Calculated properties

YPaO4 (R-3m) was studied in HSE, where its theoretical minimum direct band gap equals 4.95 eV.